gas-phase ligand exchange between Pt(CH₂CHCH₂)₂ and AlH₃ to form PtH(CH₂CHCH₂) and AlH₂(CH₂CHCH₂); transition-state theory with Eckart tunneling on PBE0-D3(BJ)//ωB97X-D3(BJ) (remark: not checked against measurements; in ωB97M-V at 300 °C it's limited by the products' separation, so only an upper bound; a lower saddle may exist; overstated, as the saddle lies below the reactants; the pair may be trapped as a complex); log10 of the high-pressure-limit rate constant (cm³ molecule⁻¹ s⁻¹) at 100 °C -17.9; log10 of the high-pressure-limit rate constant (cm³ molecule⁻¹ s⁻¹) at 200 °C -15.4; log10 of the high-pressure-limit rate constant (cm³ molecule⁻¹ s⁻¹) at 300 °C -13.8; log10 of the high-pressure-limit rate constant (cm³ molecule⁻¹ s⁻¹) at 400 °C -12.7
amorphous In-Zn oxide (In:Zn = 1:2), In atom (with a share of the trapped electrons; neighbours O at 2.16, 2.20, 2.21 and 2.39 Å; nearest metal Zn at 2.83 Å; 1.82 Å from the defect) at an O vacancy with one H 2.4 Å away (charge -1; as H on metal; the missing O was bonded to 2 In and 2 Zn; the metals nearest to the vacant site are In at 1.8 Å, Zn at 2.2 Å, In at 2.4 Å, Zn at 2.4 Å and Zn at 3.5 Å); r²SCAN (remark: not checked against measurements; a learned potential made the glass; it may ionize in a larger cell; metals trap two of the electrons, and in HSE06 such forms are almost never as stable as charge +1; without the cell's charged background, about 0.2 eV higher per unit of positive charge; with the core hole its sign may differ); In 1s binding energy shift without final-state effects, relative to the In average in the defect-free film 0.18 eV; change in the atom's initial-state In 1s binding energy on introducing the defect 0.25 eV
wet chemical oxidation of the Si-Si bond in silicon (cluster model SiH(SiH₃)₂-SiH₃) by aqueous HO₂⁻, multistep oxidation in 1 M etchant with 4 extra explicit solvent waters; ωB97M-V/C-PCM//B3LYP-D4 (remark: this method missed its lab check); Gibbs energy of activation at 25 °C taken as the largest increase from the reactants or any preceding minimum 44.4 kJ mol⁻¹; log₁₀(k_TST/s⁻¹) per bond (25 °C, [etchant] = 1 M) 5.0
elementary step Co(CH₂CHCH₂)(CO)₃* → Co(CH₂CHCH)(CO)₃* + H* on the Si termination of CoSi₂(111) at 6.1 nm⁻² Co precoverage, surface cell area 1.49 nm²; r²SCAN+rVV10//rev-vdW-DF2 (remark: the same calculation in rev-vdW-DF2 missed its lab check on clean surfaces' barriers; may include the slab's own magnetism; it binds differently on the clean surface; further bonds break past the saddle); transition-state destabilization relative to the clean surface, both energies referenced to the gas (positive = less stable) -0.50 eV
amorphous In-Ga oxide (In:Ga = 2:1), O atom (bonded to 2 In and 1 Ga; 3.29 Å from the defect) at an O vacancy holding two H (charge +2; as one H on metal and a hydroxyl; the missing O was bonded to 2 In and 1 Ga; nearest metals Ga at 1.9 Å, In at 2.2 Å, In at 2.2 Å, In at 3.4 Å and In at 3.7 Å); LAK on r²SCAN geometries (remark: such values missed their lab check; a learned potential made the glass); ¹⁷O C_Q -4.41 MHz
an extra Ar atom in amorphous TiSi, mean over cells, without zero-point energy; RPBE on rescaled r²SCAN geometries (remark: not checked against measurements; the chain of hops may not join up in DFT; for H in metallic glasses such barriers are mostly above the measured ones; a learned potential made the glass); Q_perm per atom, from Ar gas 7.43 eV
monoclinic hafnia (space group P2₁/c), S–Y defect pair (S_O–Y_Hf), charge +3, on the O site with 3 Hf at 2.04 to 2.14 Å, atom: S with 3 O at 1.64 to 2.02 Å, 3 Hf at 2.52 to 3.03 Å and 1 Y at 3.09 Å, part of the defect; r²SCAN; ground-state partial charge on sulfur from Bader analysis 0.93 e
orthorhombic (Pca2_1) Hf₀.₅Zr₀.₅O₂(001) ferroelectric capacitor with N-terminated TiN(111) electrodes at zero bias, 8 cation planes thick, ordered alloy, rock-salt TiN strained to fit the film, abrupt single-domain model, polarization counted from cubic fluorite, with 1/2 H added for each outermost cation at its top interface, at the bottom electrode; PBEsol on r²SCAN+rVV10 geometries (remark: the same calculation in r2SCAN+rVV10 missed its lab check; an electrode reconstructed; includes any change in the interface's bonding); Δφ_Bn on switching P from pointing toward the electrode to pointing away from it -1.59 eV